Simulation summary

When a Ge dangling bond back-bonded to three Ge atoms near the GeO$_2$/Ge(110) interface (0.9 Å into the Ge from interface 1, total charge 0, reaction: Ge• + H2 → Ge-H + H) is calculated with RPBE (remark: one path at one site in one model; may include a change elsewhere in the stack; not checked against measurements), the reaction energy at infinite separation of reactants and products is 1.73 eV.
When Si_2O≡Si dangling bond near the interface in Si(001)/SiO$_2$/HfO$_2$ (0.6 Å into the Si from interface 1, the upper (001) face of Si against SiO2, total charge 0, reaction: Si• + HF → Si-F + H) is calculated with r²SCAN+rVV10 (remark: one path at one site in one model; not checked against measurements), the reaction energy at infinite separation of reactants and products is -0.21 eV.
When an In dangling bond (back-bonded to two As and one O) near the HfO$_2$/In-terminated InAs(001) interface (0.3 Å into the InAs from interface 1, the upper cation-terminated (001) face of InAs against HfO2, total charge 0, reaction: In• + HCl → In-Cl + H) is calculated with HISS (remark: one path at one site in one model; an end point may not be fully relaxed; not checked against measurements), the reaction energy at infinite separation of reactants and products is 1.00 eV.
We ran HISS on an N dangling bond bonded to three Ga, close to the interface of Si3N4 on polar GaN faces (0.9 Å into the GaN from interface 2, the N face, (000-1), of GaN against Si3N4, total charge 0, reaction: N• + H2 → N-H + H) (remark: one path at one site in one model; an end point may not be fully relaxed; not checked against measurements) and found that its reaction energy at infinite separation of reactants and products is -0.41 eV.
When a N3≡Ga• dangling bond near the SiO$_2$/GaN polar-face interfaces (0.7 Å into the GaN from interface 1, the Ga face, (0001), of GaN against SiO2, total charge 0, reaction: Ga• + HF → Ga-F + H) is calculated with RPBE (remark: one path at one site in one model; may include a change elsewhere in the stack; not checked against measurements), the reaction energy at infinite separation of reactants and products is 1.09 eV.
When a Si dangling bond (backed by two Si and one Ge, a centre of the Pb family) near the interface of SiO$_2$ on pseudomorphic Si$_{0.5}$Ge$_{0.5}$(001) with the in-plane lattice constant of Si (0.9 Å into the Si0.5Ge0.5 from interface 1, total charge 0, reaction: Si• + HF → Si-F + H) is calculated with DFT (r2SCAN) (remark: one path at one site in one model; an end point may not be fully relaxed; not checked against measurements), the reaction energy at infinite separation of reactants and products is 0.26 eV.
We ran HISS on a Ga dangling bond with two As and one O back-bond near the Al$_2$O$_3$/cation-terminated In$_{0.5}$Ga$_{0.5}$As(001) interface (0.5 Å into the In0.5Ga0.5As from interface 1, the upper cation-terminated (001) face of In0.5Ga0.5As against Al2O3, total charge 0, reaction: Ga• + HF → Ga-F + H) (remark: one path at one site in one model; an end point may not be fully relaxed; not checked against measurements) and found that its reaction energy at infinite separation of reactants and products is 0.58 eV.
We ran RPBE on a Si dangling bond (backed by three C) near the interface of SiO2 on the polar faces of 4H-SiC (0.8 Å into the 4H-SiC from interface 1, the Si face, (0001), of 4H-SiC against SiO2, total charge 0, reaction: Si• + HCl → Si-Cl + H) (remark: one path at one site in one model; not checked against measurements) and found that its reaction energy at infinite separation of reactants and products is 2.36 eV.
When an O₂Si≡Si• centre near the SiO$_2$/Si(111) interface (1.4 Å into the amorphous SiO2 from interface 1, total charge 0, reaction: Si• + H2 → Si-H + H) is calculated with DFT (r2SCAN) (remark: one path at one site in one model; an end point may not be fully relaxed; the same calculation in HSE06 missed its lab check), the reaction energy at infinite separation of reactants and products is 0.83 eV.
When a Si dangling bond (backed by two Ge and one O) near the interface of HfO2/SiO2 on Si0.75Ge0.25(001) strained to Si (0.4 Å into the Si0.75Ge0.25 from interface 4, the lower (001) face of Si0.75Ge0.25 against SiO2, total charge 0, reaction: Si• + H2 → Si-H + H) is calculated with HISS (remark: one path at one site in one model; the same calculation in HSE06 missed its lab check), the reaction energy at infinite separation of reactants and products is 0.81 eV.
When a Si dangling bond back-bonded to three Si atoms near the HfO$_2$/Si(001) interface (0.7 Å into the Si from interface 2, the lower (001) face of Si against HfO2, total charge 0, reaction: Si• + HCl → Si-Cl + H) is calculated with LC-ωPBE (remark: one path at one site in one model; the bonds that change differ from those named; an end point may not be fully relaxed; not checked against measurements), the reaction energy at infinite separation of reactants and products is 0.15 eV.
When a Si dangling bond (backed by three Si, a centre of the Pb family) near the interface of Si$_2$N$_2$O/Si(001) interface (0.8 Å into the Si from interface 1, total charge 0, reaction: Si• + H2 → Si-H + H) is calculated with hybrid DFT (HSE06) (remark: one path at one site in one model; an end point may not be fully relaxed; this method missed its lab check), the reaction energy at infinite separation of reactants and products is 1.30 eV.